Calculated properties

1. CuHfIrSc [F-43m]: MACE-MPA-0 (machine-learned potential) (remark: without LO-TO splitting) top zone-centre optical mode 214 cm^-1
2. AlNaSe2 [C2], -2.4% uniaxial strain along [010]: MACE-MPA-0 (machine-learned potential) strain-induced change in total energy 1.348 meV/atom, uniaxial normal stress (compression negative) -0.489 GPa
3. In3AlAs2Sb2 [Pmm2], +3% uniaxial strain along [010], other dimensions held: DFT-r2SCAN computed energy band gap 0.00 eV
4. AgPt2Zn [P4/mmm]: DFT-PBEsol (remark: doubtful) Fermi-surface average of vF 9.202 10⁵ m/s
5. ZrTe [P-6m2], -0.75% uniaxial strain along [11-20]: CHGNet 0.3.0 (machine-learned potential) (remark: doubtful: it relaxed to a cell whose proportions differ from the given one's by over 8%) lowest Γ-point phonon frequency excluding acoustic modes (imaginary reported as negative) 116.3 cm^-1
6. Hf2SiGe [Amm2], on the lattice of Ti2SiGe: LAK (remark: doubtful) Fermi-surface average of vF 5.463 10⁵ m/s
7. GaSiTe3 [C2/m]: r²SCAN+rVV10 E_form -0.18 eV per atom
8. GeO4Ti [C2221]: DFT-r2SCAN mean atomic volume 19.5 Å³/atom
9. CdTe3Zn2 [C2221]: DD-RSH-CAM computed Eg^dir 2.196 eV
10. Sr2PdSn3 [Cm]: BEEF-vdW mean atomic volume 28.9 Å³/atom
11. Pd10CoNi [I4/mmm]: PET-OMat-S (machine-learned potential) lowest Γ-point phonon frequency excluding acoustic modes (imaginary reported as negative) 71.12 cm^-1
12. F3Li3MoO3 [R3], +1% biaxial strain in the (0001) plane: DFT-PBEsol mean atomic volume 10.4 Å³/atom